Computed values

Formula  Symmetry  Case  Method  Remark  Result
tetragonal Mo4Rh5Zn(110) surface  P4/mmm, #123  7.7 Å thick film  r2SCAN  -  average nearest-neighbor distance 2.585 Å; film thickness measured between the outermost atomic centers 6.392 Å; shortest nearest-neighbor distance 2.541 Å
monoclinic Pt3Ge2Si2(001) surface  C2/m, #12  10.0 Å thick film  r2SCAN  -  average nearest-neighbor distance 2.440 Å; film thickness measured between the outermost atomic centers 8.301 Å; shortest nearest-neighbor distance 2.389 Å
monoclinic Y3Cu2Zn4(001) surface  C2/m, #12  15.1 Å thick film  r2SCAN  -  average nearest-neighbor distance 2.652 Å; film thickness measured between the outermost atomic centers 13.04 Å; shortest nearest-neighbor distance 2.462 Å
orthorhombic Co2Ni2GeSi3(110) surface  Fmm2, #42  11.0 Å thick film  PBEsol  -  average nearest-neighbor distance 2.308 Å; film thickness measured between the outermost atomic centers 9.102 Å; shortest nearest-neighbor distance 2.224 Å
cubic TaO (tantalum monoxide)  Pm-3m, #221  (110) face, 12.8 Å thick film  r2SCAN  -  average nearest-neighbor distance 2.034 Å; film thickness measured between the outermost atomic centers 11.53 Å; shortest nearest-neighbor distance 1.936 Å
orthorhombic CuNiSbS3(010) surface  P212121, #19  11.1 Å thick film  r2SCAN  -  average nearest-neighbor distance 2.252 Å; film thickness measured between the outermost atomic centers 9.627 Å; shortest nearest-neighbor distance 2.114 Å
Ta5W4Ru  P4/mmm  (110) surface, 4.5 Å film  r2SCAN  -  average nearest-neighbor distance 2.621 Å; film thickness measured between the outermost atomic centers 2.239 Å; shortest nearest-neighbor distance 2.557 Å
AgCu3  -  slab cut parallel to the (110) plane, approximately 8 Å thick, {100} in cubic notation, with indium replacing the outermost silver  PBEsol  -  average nearest-neighbor distance 2.500 Å; thickness between the outermost atoms 6.355 Å; distance from a substituent to the closest unsubstituted atom of the slab 2.766 Å
orthorhombic ZrTiN(100) surface  Pmn21, #31  4.7 Å thick film  r2SCAN  -  average nearest-neighbor distance 2.021 Å; film thickness measured between the outermost atomic centers 3.096 Å; shortest nearest-neighbor distance 1.925 Å
rhombohedral Mn2Fe5Co(11-20) surface  R3m, #160  6.0 Å thick film  PBEsol  doubtful  average nearest-neighbor distance 2.363 Å; film thickness measured between the outermost atomic centers 5.078 Å; shortest nearest-neighbor distance 2.331 Å
monoclinic CoCu3(010) surface  C2/m, #12  3.7 Å thick film  r2SCAN  -  average nearest-neighbor distance 2.408 Å; film thickness measured between the outermost atomic centers 2.415 Å; shortest nearest-neighbor distance 2.248 Å
orthorhombic TlI3 (thallium(I) triiodide)  Pnma, #62  (010) face, 15.5 Å thick film  HSE06  -  average nearest-neighbor distance 3.050 Å; film thickness measured between the outermost atomic centers 13.59 Å; shortest nearest-neighbor distance 2.822 Å
Y3GeTe2  Immm  (100) surface, 8.4 Å film  r2SCAN  -  average nearest-neighbor distance 2.900 Å; film thickness measured between the outermost atomic centers 6.802 Å; shortest nearest-neighbor distance 2.741 Å
orthorhombic ScPtIn2(001) surface  Cmcm, #63  7.6 Å thick film  r2SCAN  -  average nearest-neighbor distance 2.773 Å; film thickness measured between the outermost atomic centers 6.711 Å; shortest nearest-neighbor distance 2.727 Å
HfWO4  -  slab cut parallel to the (100) plane, film thickness ca. 10 Å, Miller indices {110} in the underlying tetragonal lattice, Se substitution at the outermost O positions  PBEsol  -  average nearest-neighbor distance 2.069 Å; thickness between the outermost atoms 11.24 Å; distance from a substituent to the closest unsubstituted atom of the slab 2.602 Å
V2CrB6  P6/mmm  (10-10) surface, 13.3 Å film  PBEsol  -  average nearest-neighbor distance 1.883 Å; film thickness measured between the outermost atomic centers 11.94 Å; shortest nearest-neighbor distance 1.659 Å
trigonal LaScPt2Ge2(10-10) surface  P-3m1, #164  3.8 Å thick film  PBEsol  -  average nearest-neighbor distance 2.632 Å; film thickness measured between the outermost atomic centers 2.878 Å; shortest nearest-neighbor distance 2.445 Å
ScNiAl2  -  slab cut parallel to the (001) plane, ≈13 Å thick, Al → Ga substitution at the outermost Al sites  PBEsol  -  average nearest-neighbor distance 2.471 Å; thickness between the outermost atoms 12.27 Å; distance from a substituent to the closest unsubstituted atom of the slab 2.430 Å
monoclinic SrAgCrTe3(001) surface  P21/m, #11  9.4 Å thick film  r2SCAN  -  average nearest-neighbor distance 2.873 Å; film thickness measured between the outermost atomic centers 7.213 Å; shortest nearest-neighbor distance 2.753 Å
Ca6Mg2N  Fm-3m  (111) surface, 11.8 Å film  r2SCAN  -  average nearest-neighbor distance 2.682 Å; film thickness measured between the outermost atomic centers 8.689 Å; shortest nearest-neighbor distance 2.380 Å
tetragonal Cu2MoSe4  P-42m, #111  free-standing 2D crystal, 1-layer-thick film  r2SCAN+rVV10  -  average nearest-neighbor distance 2.374 Å; thickness between the outermost atoms 2.808 Å; cell length a 5.512 Å
tetragonal Cr5Al(101) surface  P4/mmm, #123  5.5 Å thick film  r2SCAN  doubtful  average nearest-neighbor distance 2.560 Å; film thickness measured between the outermost atomic centers 4.865 Å; shortest nearest-neighbor distance 2.508 Å
monoclinic CrCo5(010) surface  Cm, #8  3.7 Å thick film  PBEsol  doubtful  average nearest-neighbor distance 2.296 Å; film thickness measured between the outermost atomic centers 2.365 Å; shortest nearest-neighbor distance 1.978 Å
monoclinic In3GaSe2S2  Pm, #6  free-standing 2D crystal, 2L  r2SCAN+D3(BJ)  -  average nearest-neighbor distance 2.492 Å; thickness between the outermost atoms 13.55 Å; average interlayer spacing 8.248 Å